At the r2SCAN+rVV10 level, Ba6Se5 (C2/m, no. 12) shows a mean Bader basin volume V_Bader of Ba of 32.4 Å3 and a mean Bader basin volume V_Bader of Se of 43.6 Å3.
At the r2SCAN+rVV10 level, CsRbGeSe2S (C2/m) shows a mean Bader basin volume V_Bader of Cs of 39.2 Å3, a mean Bader basin volume V_Bader of Rb of 29.2 Å3, a mean Bader basin volume V_Bader of Ge of 15.3 Å3, a mean Bader basin volume V_Bader of Se of 40.2 Å3 and a mean Bader basin volume V_Bader of S of 37.7 Å3.
At the r²SCAN level, EuScSi2O7 (C2, no. 5) shows a mean Bader basin volume V_Bader of Eu of 15.5 Å3, a mean Bader basin volume V_Bader of Sc of 8.7 Å3, a mean Bader basin volume V_Bader of Si of 2.8 Å3 and a mean Bader basin volume V_Bader of O of 15.2 Å3.
According to r²SCAN, Ti3Mn2Co (P4/mmm, no. 123) has a mean Bader basin volume V_Bader of Ti of 10.0 Å3, a mean Bader basin volume V_Bader of Mn of 16.4 Å3 and a mean Bader basin volume V_Bader of Co of 16.6 Å3.
According to r²SCAN, K3FeO2 (P41212, no. 92) has a mean Bader basin volume V_Bader of K of 21.6 Å3, a mean Bader basin volume V_Bader of Fe of 29.6 Å3 and a mean Bader basin volume V_Bader of O of 19.2 Å3.
According to r²SCAN, Cu3MnGa2Se6 (Fdd2, no. 43) has a mean Bader basin volume V_Bader of Cu of 15.0 Å3, a mean Bader basin volume V_Bader of Mn of 14.7 Å3, a mean Bader basin volume V_Bader of Ga of 14.8 Å3 and a mean Bader basin volume V_Bader of Se of 29.1 Å3.
According to r²SCAN, Y3Ga2Si2 (C2/m, no. 12) has a mean Bader basin volume V_Bader of Y of 16.9 Å3, a mean Bader basin volume V_Bader of Ga of 22.7 Å3 and a mean Bader basin volume V_Bader of Si of 27.6 Å3.
At the r2SCAN+U level, cobalt pyroborate (P-1, no. 2) shows a mean Bader basin volume V_Bader of Co of 9.4 Å3, a mean Bader basin volume V_Bader of B of 1.5 Å3 and a mean Bader basin volume V_Bader of O of 13.2 Å3.